[r2SCAN+rVV10] vacancy-compensated Gd-doped Pca2₁ Hf0.5Zr0.5O2, Gd on 6.25% of cation sites and vacancies on 1.56% of O sites, (001) film, -3% biaxial strain, one Hf15Zr15Gd2O63 SQS, lowest-barrier unconstrained switching path found, 32 f.u. (remark: not checked against measurements; the path passes a structure below both polar states): ΔE_sw (switching barrier) = 24.7 meV per formula unit
[HSE06 on r2SCAN+rVV10 geometries] orthorhombic (oIII, Pca2_1) HfO2 with 3.12% of its oxygen sites left vacant without charge compensation, (111) film at -2% biaxial strain, Hf32O62 cell, uniform polarization reversal through the tetragonal structure (remark: not checked against measurements): ΔE_sw (switching barrier) = 54.6 meV per formula unit
[HSE06 on r2SCAN+rVV10 geometries] wurtzite Al0.67Sc0.33N in which Be replaces 6.25% of the cations and 2.08% of the N sites are left vacant for charge compensation, σ = 0, Al29Sc16Be3N47 SQS (one configuration), lowest path found for P reversal of 48 f.u., no constraint on the path (remark: not checked against measurements): ΔE_sw (switching barrier) = 50.8 meV per formula unit
[HSE06 on r2SCAN+rVV10 geometries] polar orthorhombic (space group No. 29) ZrO2 co-substituted with Y (6.25% of cation sites) and Ge (3.12% of cation sites) plus compensating O-site vacancies (1.56% of O sites), stress-free, one Zr29Y2GeO63 SQS, homogeneous ferroelectric reversal along the tetragonal-mediated path (remark: not checked against measurements): ΔE_sw (switching barrier) = 32.1 meV per formula unit
[r2SCAN] polar orthorhombic HfO2 with Sn substituting for 3.12% of the cations, stress-free cell, one SQS of composition Hf31SnO64, uniform +P to -P reversal, polar ↔ spacer layers (remark: not checked against measurements): ΔE_sw (switching barrier) = 54.7 meV per formula unit, E_reversed − E_initial (dopants fixed in place) = -0.1 meV per formula unit, half the switched polarization along c = 51.2 μC/cm2
[LDA] wurtzite ZnO with 8.33% Li and 8.33% In on the cation sublattice, zero stress, single Zn40Li4In4O48 SQS, homogeneous polarization switching via the nonpolar h-BN-like phase (remark: not checked against measurements): ΔE_sw (switching barrier) = 78.6 meV per formula unit, E_reversed − E_initial (dopants fixed in place) = 0.2 meV per formula unit, half the switched polarization along c = 82.1 μC/cm2
[HSE06 on r2SCAN+rVV10 geometries] wz-ZnO with a cation-site Sr concentration of 4.17%, zero stress, single Zn46Sr2O48 SQS, homogeneous polarization switching via the nonpolar h-BN-like phase (remark: not checked against measurements): ΔE_sw (switching barrier) = 137.6 meV per formula unit
[LDA] wurtzite GaN with Dy on 16.7% of the cation sites, stress-free, one quasi-random Ga40Dy8N48 cell, lowest unconstrained path found for polarization reversal in 48 formula units (remark: not checked against measurements): ΔE_sw (switching barrier) = 93.4 meV per formula unit
[LDA] wurtzite AlN with In on 8.33% of the cation sites, (0001) film at +3% biaxial strain, one quasi-random Al44In4N48 cell, uniform polarization reversal through the layered hexagonal structure (remark: not checked against measurements): ΔE_sw (switching barrier) = 232.7 meV per formula unit, E_reversed − E_initial (dopants fixed in place) = 0.0 meV per formula unit, half the switched polarization along c = 119.3 μC/cm2
[PBEsol] wz-ZnO with a cation-site Mg concentration of 33.3%, (0001) film, -3% biaxial strain, one Zn32Mg16O48 SQS, lowest-barrier unconstrained switching path found, 48 f.u. (remark: not checked against measurements): ΔE_sw (switching barrier) = 63.1 meV per formula unit
[LDA] polar orthorhombic (Pca21) HfO2 with Al on 6.25% of the cation sites and compensating vacancies on 1.56% of the O sites, (001) film at +1% biaxial strain, one quasi-random Hf30Al2O63 cell, uniform polarization reversal with oxygen crossing the cation planes, through Pbcm (remark: not checked against measurements): ΔE_sw (switching barrier) = 156.2 meV per formula unit, E_reversed − E_initial (dopants fixed in place) = 12.2 meV per formula unit, half the switched polarization along c = 71.4 μC/cm2
[r2SCAN] vacancy-compensated Sc-doped Pca2₁ Hf0.5Zr0.5O2, Sc on 6.25% of cation sites and vacancies on 1.56% of O sites, (001) film, +1% biaxial strain, one Hf15Zr15Sc2O63 SQS, lowest-barrier unconstrained switching path found, 32 f.u. (remark: not checked against measurements; the path passes a structure below both polar states): ΔE_sw (switching barrier) = 16.7 meV per formula unit
[r2SCAN+rVV10] wurtzite AlN with Mg on 25% of the cation sites and Ta on 12.5% of the cation sites, (0001) film at +3% biaxial strain, one quasi-random Al30Mg12Ta6N48 cell, lowest unconstrained path found for polarization reversal in 48 formula units (remark: not checked against measurements): ΔE_sw (switching barrier) = 47.1 meV per formula unit
[r2SCAN+rVV10] polar orthorhombic (space group No. 29) ZrO2 with Ge on 6.25% of cation sites, the dopants arranged to fill adjacent cation planes normal to c in turn, σ = 0, Zr30Ge2O64 cell, uniform +P → tetragonal → −P switching (remark: not checked against measurements; the path passes a structure below both polar states): ΔE_sw (switching barrier) = 4.5 meV per formula unit
[r2SCAN] polar orthorhombic (Pca21) HfO2 with Ce on 12.5% of the cation sites, with the dopants filling adjacent cation planes in turn, normal to the polar phase's b axis, stress-free, Hf28Ce4O64 cell, lowest unconstrained path found for polarization reversal in 32 formula units (remark: not checked against measurements): ΔE_sw (switching barrier) = 52.7 meV per formula unit
[r2SCAN] polar orthorhombic (Pca21) Hf0.5Zr0.5O2 with Gd on 6.25% of the cation sites, Ga on 6.25% of the cation sites and compensating vacancies on 3.12% of the O sites, stress-free, one quasi-random Hf14Zr14Gd2Ga2O62 cell, lowest unconstrained path found for polarization reversal in 32 formula units (remark: not checked against measurements; may be too low): ΔE_sw (switching barrier) = 60.4 meV per formula unit